Simulation summary

compound	symmetry	case	method	Ni–neighbour distance averaged over the 6 closest atoms [Å]
Ru2Ni2GeSi3	Pm, #6	-	PBE	2.406
Y2MnNiCo2	Pmma	1 + 1 superlattice	PBEsol	2.523